Simulation summary

Crystal  Symmetry  Case  Theory  Remark  Result  lab value
BaSnHf2O6  I-42m, tetragonal  -  DFT-PBE  doubtful  mean electron effective mass 0.44 m_e  -
Ti3NbO8  P2/m  -1.5% biaxial strain in the (100) plane  GFN1-xTB (tight binding)  -  volume 9.3 Å³/atom  -
Cr2AlO4  I41/amd, tetragonal  -  HSEsol  -  calculated band gap 0.00 eV  -
ordered Mg0.5Cd0.5Te  P4/mmm, tetragonal  -1.5% uniaxial strain along [001]  PET-OMAD-S (machine-learned potential)  -  volume 26.2 Å³/atom  -
Ti2SnO6  C222, orthorhombic  -  GLLB-SC  -  calculated smallest direct gap 6.365 eV  -
LiNbO3  P21/c  -1.5% uniaxial strain along [100]  DFT-PBEsol  -  lattice constant a 6.106 Å; lattice constant b 8.227 Å; lattice constant c 9.441 Å; density 4.141 g/cm³; mean distance to the nearest neighbour 1.901 Å; shortest distance from Li to its first shell of neighbours 1.894 Å  unstrained LiNbO3 (R3c): density = 4700 kg/m³, or 4.7 g/cm³ (single crystal, trigonal 3m)
ordered Ga0.5Al0.5N  P3m1, trigonal  -2.25% uniaxial strain along [0001]  DFT-PBE  -  energy relative to the unstrained cell 5.948 meV/atom; uniaxial stress, positive in tension -7.382 GPa  -
PbCdTe2  P3m1  -  DFT-PBEsol  -  formation energy -0.22 eV/atom  -